Computed values

crystal  space group  system  functional  E(ε) − E(0) [meV per atom]  mean in-plane normal stress in the tension-positive convention [GPa]
tetragonal Zr2GeSiO8  No. 82  (001) biaxial strain, ε = -1%  PBE  2.923  -4.554